DFT results

[GGA-PBE] fluorite-type PtGa2 in Fm-3m: wavenumber of the lowest-lying optical phonon at the Brillouin zone centre (negative if imaginary) = 153.2 cm⁻¹
[PET-OMat-S (machine-learned potential)] Ni₂Co₃Fe in P3m1: wavenumber of the lowest-lying optical phonon at the Brillouin zone centre (negative if imaginary) = 36.46 cm⁻¹
[SevenNet-l3i5 (machine-learned potential)] Ru₃TiO₈ in P2/m: wavenumber of the lowest-lying optical phonon at the Brillouin zone centre (negative if imaginary) = 64.42 cm⁻¹
[GGA-PBEsol] indium monotelluride, atomically thin sheet: wavenumber of the lowest-lying optical phonon at the Brillouin zone centre (negative if imaginary) = 30.57 cm⁻¹
[rigid-ion Morse (force field)] Zn₄Mg₃O₇ in R3m: wavenumber of the lowest-lying optical phonon at the Brillouin zone centre (negative if imaginary) = 43.64 cm⁻¹
[GGA-PBEsol] ZnMgNF in P6̄m2: wavenumber of the lowest-lying optical phonon at the Brillouin zone centre (negative if imaginary) = 135.6 cm⁻¹
[GGA-PBEsol] ZnGaAlO₄ in R3m: wavenumber of the lowest-lying optical phonon at the Brillouin zone centre (negative if imaginary) = 102.1 cm⁻¹
[PET-MAD-S 1.6 (machine-learned potential)] W2V2Ge3Si5 in Pm: wavenumber of the lowest-lying optical phonon at the Brillouin zone centre (negative if imaginary) = 130.1 cm⁻¹
[GGA-PBE] HZO in P4̄m2, uniaxially strained by -1.5% along [001] (remark: doubtful): wavenumber of the lowest-lying optical phonon at the Brillouin zone centre (negative if imaginary) = 81.92 cm⁻¹
[GGA-PBEsol] B₆N₅As in Cm: wavenumber of the lowest-lying optical phonon at the Brillouin zone centre (negative if imaginary) = 182.3 cm⁻¹
[Stillinger-Weber (force field)] Zn₃CdSe₂Te₂ in Pm: wavenumber of the lowest-lying optical phonon at the Brillouin zone centre (negative if imaginary) = 63.29 cm⁻¹
[PET-MAD-S 1.6 (machine-learned potential)] NiCu₂O₃ in P4₂/mmc: wavenumber of the lowest-lying optical phonon at the Brillouin zone centre (negative if imaginary) = 34.71 cm⁻¹
[PET-MAD-S 1.6 (machine-learned potential)] alpha-tungsten trioxide in P4/nmm, +1.6% (001) biaxial strain, out-of-plane dimension fixed: wavenumber of the lowest-lying optical phonon at the Brillouin zone centre (negative if imaginary) = -202.4 cm⁻¹
[SevenNet-0 (machine-learned potential)] W₂VN₃ in P6̄m2: wavenumber of the lowest-lying optical phonon at the Brillouin zone centre (negative if imaginary) = 48.73 cm⁻¹
[PET-MAD-S 1.6 (machine-learned potential)] Al₅PAs₂Sb₂ in Cm: wavenumber of the lowest-lying optical phonon at the Brillouin zone centre (negative if imaginary) = 62.96 cm⁻¹
[PBE+D3(BJ)] 1T-PtSe2 in P-3m1, -3% biaxial strain in the (0001) plane, other dimensions held: wavenumber of the lowest-lying optical phonon at the Brillouin zone centre (negative if imaginary) = 165.8 cm⁻¹
[GGA-PBEsol] AlScN₂ in P4/mmm: wavenumber of the lowest-lying optical phonon at the Brillouin zone centre (negative if imaginary) = 219.9 cm⁻¹
[GGA-PBE] spinel magnesium thioaluminate: wavenumber of the lowest-lying optical phonon at the Brillouin zone centre (negative if imaginary) = 133.0 cm⁻¹, mean electronic dielectric constant ε_∞ = 5.550, directionally averaged long-wavelength refractive index = 2.356, signed birefringence (n_ε − n_ω) = 0.000
[GGA-PBEsol] GaOsBa₂O₆ in Fm3̄m (remark: not the ground state): wavenumber of the lowest-lying optical phonon at the Brillouin zone centre (negative if imaginary) = 127.8 cm⁻¹
[GFN1-xTB (tight binding)] V₂CN in P4/mmm, (110) plane strained biaxially by -0.8%: wavenumber of the lowest-lying optical phonon at the Brillouin zone centre (negative if imaginary) = 149.2 cm⁻¹
[PBEsol+D3(BJ)] BeLiAs in P4/nmm, (110) plane strained biaxially by +0.75%: wavenumber of the lowest-lying optical phonon at the Brillouin zone centre (negative if imaginary) = 111.7 cm⁻¹
[PBE+D3(BJ)] SnPbO₂ in P4/nmm, (001) plane strained biaxially by -1.6%: wavenumber of the lowest-lying optical phonon at the Brillouin zone centre (negative if imaginary) = 40.23 cm⁻¹
[MACE-MPA-0 (machine-learned potential)] IrCaO₂S in P4/mmm: wavenumber of the lowest-lying optical phonon at the Brillouin zone centre (negative if imaginary) = -333.2 cm⁻¹
[GGA-PBEsol] cuprite (cuprous oxide), (110) plane strained biaxially by -1.2%: wavenumber of the lowest-lying optical phonon at the Brillouin zone centre (negative if imaginary) = 60.25 cm⁻¹
[SevenNet-l3i5 (machine-learned potential)] Ni₃Pt₂Co₄Fe₅ in P4mm (remark: doubtful: it relaxed to a cell whose proportions differ from the given one's by over 8%): wavenumber of the lowest-lying optical phonon at the Brillouin zone centre (negative if imaginary) = 49.55 cm⁻¹
[Stillinger-Weber (force field)] Zn₂STe in R3m, uniaxially strained by +0.75% along [0001]: wavenumber of the lowest-lying optical phonon at the Brillouin zone centre (negative if imaginary) = 84.77 cm⁻¹
[MACE-MPA-0+D3(BJ) (machine-learned potential)] beta-cristobalite SiO2 in I-42d: wavenumber of the lowest-lying optical phonon at the Brillouin zone centre (negative if imaginary) = 146.0 cm⁻¹
[PET-OMAD-S (machine-learned potential)] TaNbP2 in Imm2: wavenumber of the lowest-lying optical phonon at the Brillouin zone centre (negative if imaginary) = 150.9 cm⁻¹
[MACE-MPA-0 (machine-learned potential)] SnSiC2 in P3m1: wavenumber of the lowest-lying optical phonon at the Brillouin zone centre (negative if imaginary) = 163.4 cm⁻¹
[PET-OMAD-S (machine-learned potential)] Al₂NP in P3m1: wavenumber of the lowest-lying optical phonon at the Brillouin zone centre (negative if imaginary) = 27.11 cm⁻¹
[SevenNet-l3i5 (machine-learned potential)] Na3As-type sodium antimonide, (112̄0) plane strained biaxially by -2.4%: wavenumber of the lowest-lying optical phonon at the Brillouin zone centre (negative if imaginary) = 37.65 cm⁻¹
[MACE-MPA-0 (machine-learned potential)] Fe3Co4Pt5 in Pmmm: wavenumber of the lowest-lying optical phonon at the Brillouin zone centre (negative if imaginary) = 71.19 cm⁻¹